{"formula": "orthorhombic BaO6SrZr2", "sg": "Pmm2, orthorhombic", "case": "uniaxial strain ∥ [010]: -1%", "xc": "DFT-PBEsol", "cell length a [Å]": 4.163, "length of lattice vector b [Å]": 8.222, "lattice parameter c [Å]": 4.184, "theoretical density [g cm⁻³]": 5.836, "⟨dNN⟩ [Å]": 2.204, "shortest bond length from Sr to its first coordination sphere [Å]": 2.708}
{"formula": "HfTiC2", "sg": "C2/m", "case": "+2.4% biaxial strain in the (100) plane", "xc": "DFT (r2SCAN)", "cell length a [Å]": 10.42, "length of lattice vector b [Å]": 3.260, "lattice parameter c [Å]": 5.636, "theoretical density [g cm⁻³]": 8.827, "⟨dNN⟩ [Å]": 2.232, "shortest bond length from C to its first coordination sphere [Å]": 2.202}
{"formula": "rhombohedral Li2NbO8Ti3", "sg": "R-3m, rhombohedral", "xc": "DFT-PBE", "cell length a [Å]": 6.028, "lattice parameter c [Å]": 14.78, "theoretical density [g cm⁻³]": 4.052, "⟨dNN⟩ [Å]": 2.018}
{"formula": "rhombohedral Mg2O6SiTi", "sg": "R3, rhombohedral", "xc": "DFT-PBE", "cell length a [Å]": 4.962, "lattice parameter c [Å]": 13.71, "theoretical density [g cm⁻³]": 3.760, "⟨dNN⟩ [Å]": 1.872, "shortest bond length from Ti to its first coordination sphere [Å]": 1.900, "distance from Ti to its farthest first-shell neighbor [Å]": 2.066}